We ran binary-encounter-Bethe (BEB) theory on Hartree-Fock orbitals with an ωB97M-V threshold on gaseous LaCl2(SMe) (name: dichloro(methanethiolato)lanthanum) (remark: not checked against measurements; Hartree-Fock's electronic state may differ from DFT's) and found that its total electron-impact ionization cross section at 70 eV is 17.8 Å², its total electron-impact ionization cross section at 100 eV is 16.9 Å², its total electron-impact ionization cross section at 200 eV is 13.0 Å², its total electron-impact ionization cross section at 500 eV is 7.38 Å² and its total electron-impact ionization cross section at 1000 eV is 4.42 Å².
When the reaction BuSH → C4H9S* + H* (by C-H scission; BuSH = butanethiol) on pristine C54-TiSi₂(001) (lateral cell area: 1.57 nm²) is calculated with RPBE//r²SCAN+rVV10 (remark: not checked against measurements; other bonds change too; the slab has a lower form), the energy of the adsorbed products relative to the separated reactants is 0.75 eV.
We ran r²SCAN+rVV10 on nitrogen ad-atom on a single freestanding sheet of 2H-phase MoTe₂ (remark: the same atoms are lower as another defect; such values missed their lab check) and found that its acceptor level (0/−) above Ev is 0.96 eV, its acceptor level (0/−) below Ec is 0.22 eV and its (0/-1) transition level referenced to vacuum is -4.12 eV.
When C on the N site next to P on the Si site in β-trisilicon tetranitride (space group P6₃/m) (charge -1, spin 1/2, on the N site with 3 Si at a mean 1.74 Å, about Cs symmetry, nucleus: Si with 4 N at 1.68 to 1.74 Å, 3.0 Å from the atom with the most spin, mean of 2 alike) is calculated with HSE06 (remark: this charge is never the stable one; the isotropic part lacks core polarization), the isotropic ²⁹Si hyperfine parameter A_iso is -89.8 MHz and the ²⁹Si dipolar hyperfine coupling T (A∥ = a_iso + 2T) is -6.40 MHz.
We ran r²SCAN+rVV10 on Sc-Ta co-doped Pbcn HfO₂ (3.12 cat.% Sc, 3.12 cat.% Ta) (unstressed, disorder represented by a single Hf₃₀ScTaO₆₄ quasirandom cell) (remark: not checked against measurements) and found that its relative energy (polar Pca2_1 phase = 0) is 59.0 meV per formula unit.
When Ga1 Rh1 Y1 (space group Pnma) (r2SCAN-relaxed structure, b < a < c) is calculated with r²SCAN + Boltzmann transport with a constant mean free path (remark: not checked against measurements), the transverse ordinary magnetoresistance Δρ/ρ0 (three-axis mean, B × mean free path = 100 T·nm) is 3.2 %, the transverse ordinary magnetoresistance Δρ/ρ0 (three-axis mean, B × mean free path = 1000 T·nm) is 62 %, the orbital Δρ/ρ (B ∥ I, three-axis average, Bℓ = 100 T nm) is 1.7 % and the orbital Δρ/ρ (B ∥ I, three-axis average, Bℓ = 1000 T nm) is 29 %.
We ran PBEsol on the Σ43 (335)[1-10] symmetric tilt grain boundary in bcc Mo (remark: the same calculation in r2SCAN missed its lab check) and found that its grain-boundary energy, γGB is 1.587 J m-2.
When an O atom (bonded to 3 In and 1 Zn; 2.54 Å from the defect) at an O vacancy (charge 0; the missing O was bonded to 2 In and 2 Zn; nearest metals In at 1.7 Å, Zn at 1.9 Å, In at 2.1 Å, Zn at 2.1 Å and Ga at 3.4 Å) in low-density non-crystalline InGaZnO₄ (mass density 5.24 g/cm³) is calculated with r2SCAN (remark: such values missed their lab check; a learned potential made the glass), the ¹⁷O QCC (C_Q) is 2.31 MHz and the asymmetry parameter of the nuclear quadrupole interaction is 0.79.